According to DFT-PBEsol, CScSnZr [#186] has an electronic DOS in a window of about ±0.2 eV centered on the Fermi energy of 0.265 states/eV per atom, an arithmetic mean of the Voigt and Reuss shear moduli of 81.79 GPa, a Young's modulus (Voigt–Reuss–Hill average) of 199.5 GPa, an elastic constant C11 of 239.5 GPa, an elastic constant C12 of 64.57 GPa and an elastic constant C13 of 60.08 GPa.

At the DFT-PBEsol level, CuNi(001) surface [#141] (5.2 Å thick film) shows an electronic DOS in a window of about ±0.2 eV centered on the Fermi energy of 1.468 states/eV per atom, a spin polarisation in the vicinity of the Fermi level of -65.61 % and a maximum spin magnetic moment on a single atom of 0.509 μB.

According to DFT-HSE06, Au2GaMn(110) surface [#225] (8.9 Å thick film) has an electronic DOS in a window of about ±0.2 eV centered on the Fermi energy of 0.291 states/eV per atom, a spin polarisation in the vicinity of the Fermi level of -25.90 % and a maximum spin magnetic moment on a single atom of 4.565 μB.

According to HISS, the (100) surface of SrMg4Ga2 [Cmmm] (11.3 Å film) has an electronic DOS in a window of about ±0.2 eV centered on the Fermi energy of 0.446 states/eV per atom.

According to r2SCAN+rVV10+SOC, the (11-20) surface of SrLaIr2Ga2 [P-3m1] (6.4 Å film) has an electronic DOS in a window of about ±0.2 eV centered on the Fermi energy of 0.604 states/eV per atom.

At the DFT-r2SCAN level, a (100) thin film of Al8Cu (thickness ≈ 8 Å, indexed as {110} in the underlying cubic cell, Ga substituted for the outermost Al) (remark: doubtful) shows an electronic DOS in a window of about ±0.2 eV centered on the Fermi energy of 0.315 states/eV per atom.

According to DFT-PBEsol, AsNb4Ni(101) surface [#124] (5.8 Å thick film) has an electronic DOS in a window of about ±0.2 eV centered on the Fermi energy of 1.146 states/eV per atom.

At the mTASK level, the (100) surface of ScNi2P2 [I4/mmm] (3.7 Å film) shows an electronic DOS in a window of about ±0.2 eV centered on the Fermi energy of 0.652 states/eV per atom.

At the DFT-PBEsol level, a (100) thin film of Ag2Sn (thickness ≈ 7 Å, Zr substituted for the outermost Sn) (remark: doubtful) shows an electronic DOS in a window of about ±0.2 eV centered on the Fermi energy of 0.790 states/eV per atom.

At the DFT-HSE06 level, Ag2Al5Ni [#160] shows an electronic DOS in a window of about ±0.2 eV centered on the Fermi energy of 0.336 states/eV per atom.

At the DFT (LDA) level, D1a Ni4W(101) surface (11.9 Å thick film) shows an electronic DOS in a window of about ±0.2 eV centered on the Fermi energy of 0.903 states/eV per atom.

At the DFT-PBEsol level, Hf2N3Y2(001) surface [#12] (5.5 Å thick film) shows an electronic DOS in a window of about ±0.2 eV centered on the Fermi energy of 0.822 states/eV per atom.

According to BEEF-vdW, BiCu3S4(110) surface [#31] (9.9 Å thick film) has an electronic DOS in a window of about ±0.2 eV centered on the Fermi energy of 0.723 states/eV per atom.

At the DFT-HSE06 level, Hf2N4NbZr(100) surface [#119] (9.0 Å thick film) shows an electronic DOS in a window of about ±0.2 eV centered on the Fermi energy of 0.236 states/eV per atom.

According to rVV10, a sheet of Si2Te3 [P-31m] (2 layers) has an electronic DOS in a window of about ±0.2 eV centered on the Fermi energy of 0.380 states/eV per atom.

According to DFT (LDA), BaIn5Ir2(010) surface [#71] (11.8 Å thick film) has an electronic DOS in a window of about ±0.2 eV centered on the Fermi energy of 0.570 states/eV per atom.

According to TM, Al4Co2Ir(0001) surface [#166] (19.4 Å thick film) has an electronic DOS in a window of about ±0.2 eV centered on the Fermi energy of 0.617 states/eV per atom.

According to mTASK, RhRuTiZn [#216] has an electronic DOS in a window of about ±0.2 eV centered on the Fermi energy of 0.609 states/eV per atom and an average Fermi velocity of 4.532 10⁵ m/s.

At the r2SCAN+SOC level, Ge2SnTe4(110) surface [#12] (11.6 Å thick film) shows an electronic DOS in a window of about ±0.2 eV centered on the Fermi energy of 0.194 states/eV per atom.

At the DFT-PBEsol level, a (100) thin film of Au5Ba2Ga (film thickness ~10 Å, plane indexed on the ordered lattice, Zn replacing the outermost Au atoms) shows an electronic DOS in a window of about ±0.2 eV centered on the Fermi energy of 0.549 states/eV per atom.

According to r2SCAN+rVV10, the (100) surface of Hf4Fe [I4/m] (11.5 Å film) has an electronic DOS in a window of about ±0.2 eV centered on the Fermi energy of 0.965 states/eV per atom, a spin polarisation in the vicinity of the Fermi level of -3.76 % and a maximum spin magnetic moment on a single atom of 1.346 μB.

At the DFT-r2SCAN level, Ga3Hf3NiRh2(10-10) surface [#189] (12.3 Å thick film) shows an electronic DOS in a window of about ±0.2 eV centered on the Fermi energy of 0.534 states/eV per atom.

According to DFT-r2SCAN, a (110) film of Au2Al (about 8 Å thick, with In for the outermost Al) has an electronic DOS in a window of about ±0.2 eV centered on the Fermi energy of 0.347 states/eV per atom.

According to DFT-r2SCAN, Ag9Cu [#12] has an electronic DOS in a window of about ±0.2 eV centered on the Fermi energy of 0.262 states/eV per atom.